formula  symmetry  system  functional  result
ε-NTa  P-62m, No. 189  -  PET-MAD-S 1.6 (machine-learned potential)  lowest optical-branch frequency at the BZ center (negative for an imaginary mode) 162.8 cm⁻¹
Ag2MgO2Se2Sr2  I4/mmm, No. 139  -  PBEsol  lowest optical-branch frequency at the BZ center (negative for an imaginary mode) 50.23 cm⁻¹
FeCuN  P4/nmm  at 12 GPa  r2SCAN  lowest optical-branch frequency at the BZ center (negative for an imaginary mode) 88.17 cm⁻¹
Mg4N6NbP  Cm, No. 8  constrained to the Mg4AsPN6 lattice  PBEsol  lowest optical-branch frequency at the BZ center (negative for an imaginary mode) 184.8 cm⁻¹; average high-frequency dielectric constant 5.140; directionally averaged long-wavelength refractive index 2.267
InGaBi2S2  Cm  +3.38% shear strain between [001] and [010]  LDA  lowest optical-branch frequency at the BZ center (negative for an imaginary mode) 43.53 cm⁻¹
BiK2Li4Sb  Pmm2, No. 25  uniaxial strain ∥ [001]: -1.5%  HSE06  lowest optical-branch frequency at the BZ center (negative for an imaginary mode) 63.49 cm⁻¹
AgSn2  Fm-3m, No. 225  ε_biax = -1.6% in the (111) plane  vdW-DF  lowest optical-branch frequency at the BZ center (negative for an imaginary mode) 64.70 cm⁻¹
AsBe2P3Sn2  C2, No. 5  -  r2SCAN  lowest optical-branch frequency at the BZ center (negative for an imaginary mode) 99.19 cm⁻¹